Crystal; Symmetry; System; Method; Remark; Result; experimental value
AuBiTe2; R3m; -; DFT (PBE); -; "near-Fermi-level density of states (DOS, window half-width ≈ 0.2 eV) 0.575 states/eV per atom; mean Fermi speed 6.597 10⁵ m/s"; -
TiSeTe; P-3m1; -; RPBE; -; near-Fermi-level density of states (DOS, window half-width ≈ 0.2 eV) 0.440 states/eV per atom; -
H2TaVS6; R3; -; DFT-LDA; -; near-Fermi-level density of states (DOS, window half-width ≈ 0.2 eV) 0.310 states/eV per atom; -
Nb2CrSi6; C222; -; r2SCAN meta-GGA; -; near-Fermi-level density of states (DOS, window half-width ≈ 0.2 eV) 0.371 states/eV per atom; -
BaTaInSi2; Cmmm; -; revTPSS; -; near-Fermi-level density of states (DOS, window half-width ≈ 0.2 eV) 0.702 states/eV per atom; -
TiBiFe2O6; R3; +1.5% biaxial strain in the (0001) plane; DFT (PBE); -; "near-Fermi-level density of states (DOS, window half-width ≈ 0.2 eV) 0.747 states/eV per atom; largest local magnetic moment (spin contribution) 3.382 Bohr magnetons"; -
siderite (FeCO3); -; -; r2SCAN meta-GGA; -; "near-Fermi-level density of states (DOS, window half-width ≈ 0.2 eV) 0.812 states/eV per atom; spin polarisation of the electronic states near the Fermi level -100 %; largest local magnetic moment (spin contribution) 3.669 Bohr magnetons"; ordered moment 5 μB (calcite type, for Fe, neutron diffraction)
PdTaNbTe6; -; 2D slab; r2SCAN meta-GGA; -; near-Fermi-level density of states (DOS, window half-width ≈ 0.2 eV) 0.220 states/eV per atom; -
GaBSb2; Cm; -; DFT (PBE); -; near-Fermi-level density of states (DOS, window half-width ≈ 0.2 eV) 0.386 states/eV per atom; -
BaVS3; P6_3/mmc; on the lattice of BaHfS3; DFT (PBE); -; "near-Fermi-level density of states (DOS, window half-width ≈ 0.2 eV) 0.460 states/eV per atom; spin polarisation of the electronic states near the Fermi level 87.30 %; largest local magnetic moment (spin contribution) 1.047 Bohr magnetons"; -
HfSi2CGe2; P3m1; -; r2SCAN meta-GGA; -; near-Fermi-level density of states (DOS, window half-width ≈ 0.2 eV) 0.368 states/eV per atom; -
TiPt3Si4; Pm; +3% biaxial strain in the (001) plane; r2SCAN meta-GGA; doubtful: the average over energy may be far from the value at the Fermi level itself, and can even change the other way; near-Fermi-level density of states (DOS, window half-width ≈ 0.2 eV) 0.517 states/eV per atom; -
Ge2Ga2S5; P-3m1; -; SCAN; -; near-Fermi-level density of states (DOS, window half-width ≈ 0.2 eV) 0.081 states/eV per atom; -
MoReSe4; -; 2D slab, on the lattice of MoReS4; rSCAN; -; near-Fermi-level density of states (DOS, window half-width ≈ 0.2 eV) 0.353 states/eV per atom; -
MnFeCoNi; P2/m; -2.25% biaxial strain in the (001) plane, other dimensions held; DFT (PBE); -; "near-Fermi-level density of states (DOS, window half-width ≈ 0.2 eV) 1.524 states/eV per atom; mean Fermi speed 2.253 10⁵ m/s; spin polarisation of the electronic states near the Fermi level 8.23 %; largest local magnetic moment (spin contribution) 1.906 Bohr magnetons; average of the two in-plane principal stresses (tension taken as positive) -9.154 GPa"; -
ordered ZrSe0.5Te1.5; P3m1; -; PBE+D3(BJ); -; near-Fermi-level density of states (DOS, window half-width ≈ 0.2 eV) 0.305 states/eV per atom; -
Ni3Si2; P-6m2; -; WC; -; near-Fermi-level density of states (DOS, window half-width ≈ 0.2 eV) 0.425 states/eV per atom; -
TiAl; P4/nmm; -; DFT (PBEsol); -; near-Fermi-level density of states (DOS, window half-width ≈ 0.2 eV) 0.940 states/eV per atom; -
LiIrAu; Imma; -1.2% uniaxial strain along [100]; DFT (PBEsol); -; "near-Fermi-level density of states (DOS, window half-width ≈ 0.2 eV) 0.392 states/eV per atom; tension-positive uniaxial stress -3.200 GPa"; -
β-SrSi2; -; -1.5% biaxial strain in the (110) plane; DFT (PBEsol); -; near-Fermi-level density of states (DOS, window half-width ≈ 0.2 eV) 0.302 states/eV per atom; -
GaB3N2Sb2; Pmm2; -; WC; -; near-Fermi-level density of states (DOS, window half-width ≈ 0.2 eV) 0.098 states/eV per atom; -
TiMo; Cmmm; +1.12% shear strain between [100] and [010]; DFT (PBEsol); -; "near-Fermi-level density of states (DOS, window half-width ≈ 0.2 eV) 1.144 states/eV per atom; mean Fermi speed 4.627 10⁵ m/s; total energy per atom referenced to zero strain 0.294 meV atom⁻¹; shear component of the stress tensor 0.560 GPa"; -
Ni2PI; Cm; +1.2% biaxial strain in the (001) plane; DFT (PBE); -; "near-Fermi-level density of states (DOS, window half-width ≈ 0.2 eV) 0.673 states/eV per atom; total energy per atom referenced to zero strain 2.793 meV atom⁻¹; average of the two in-plane principal stresses (tension taken as positive) 2.045 GPa"; -
W2CoB2; Immm; -1% uniaxial strain along [100]; DFT (PBEsol); -; "near-Fermi-level density of states (DOS, window half-width ≈ 0.2 eV) 0.475 states/eV per atom; total energy per atom referenced to zero strain 1.455 meV atom⁻¹; tension-positive uniaxial stress -4.399 GPa"; -
VNb2CN2; C2; on the lattice of TaNb2CN2; rSCAN; -; near-Fermi-level density of states (DOS, window half-width ≈ 0.2 eV) 0.562 states/eV per atom; -
WNi2Al; Fm-3m; -; r2SCAN meta-GGA; -; "near-Fermi-level density of states (DOS, window half-width ≈ 0.2 eV) 0.587 states/eV per atom; mean Fermi speed 4.265 10⁵ m/s; polycrystalline shear modulus in the Voigt-Reuss-Hill approximation 58.41 GPa; E_Hill 161.6 GPa; elastic tensor component C11 256.1 GPa; elastic tensor component C12 218.0 GPa"; -
MgSi2; R-3m; -0.8% uniaxial strain along [0001]; DFT (PBE); -; "near-Fermi-level density of states (DOS, window half-width ≈ 0.2 eV) 0.265 states/eV per atom; mean Fermi speed 7.982 10⁵ m/s"; -
HfNb2CN2; P3m1; +1% biaxial strain in the (11-20) plane; r2SCAN meta-GGA; -; "near-Fermi-level density of states (DOS, window half-width ≈ 0.2 eV) 0.423 states/eV per atom; total energy per atom referenced to zero strain 3.690 meV atom⁻¹; average of the two in-plane principal stresses (tension taken as positive) 5.210 GPa"; -
rock-salt TiN; Fm-3m; +1.8% shear strain between [110] and [001]; DFT (PBE); -; "near-Fermi-level density of states (DOS, window half-width ≈ 0.2 eV) 0.426 states/eV per atom; mean Fermi speed 6.962 10⁵ m/s; total energy per atom referenced to zero strain 1.491 meV atom⁻¹; shear component of the stress tensor 2.819 GPa"; -
Mn3CoSi4; R3; -1% uniaxial strain along [0001]; DFT (PBE); -; "near-Fermi-level density of states (DOS, window half-width ≈ 0.2 eV) 0.628 states/eV per atom; spin polarisation of the electronic states near the Fermi level -23.14 %; largest local magnetic moment (spin contribution) 0.668 Bohr magnetons; total energy per atom referenced to zero strain 1.203 meV atom⁻¹; tension-positive uniaxial stress -3.405 GPa"; -
MoReS4; -; 2D slab; DFT (PBE); -; near-Fermi-level density of states (DOS, window half-width ≈ 0.2 eV) 0.553 states/eV per atom; -
PtNiGe2; Pmc2_1; -2% uniaxial strain along [001]; DFT (PBEsol); -; near-Fermi-level density of states (DOS, window half-width ≈ 0.2 eV) 0.319 states/eV per atom; -